Within rev-vdW-DF2, Al(dmap)Cl2 adsorbed on Al-terminated Ni2Al3(10-11) (dmap: 1-dimethylamino-2-propoxide) is found to have a Al-N bond length within the adsorbate of 2.14 Å, a longest C-N bond length within the adsorbate of 1.49 Å and a longest Al-Cl bond length within the adsorbate of 2.59 Å.